Simulation summary

Crystal	Symmetry	Case	Functional	Cubic-to-harmonic force ratio in percent at classical thermal displacements	Four-phonon share of heat-carrying phonon scattering in per cent	Percentage of lattice thermal conductivity from wave-like tunnelling
HfS$_{2}$ (hafnium disulfide)	R$\bar{3}$m	at 300 K	r2SCAN+rVV10	17	10	1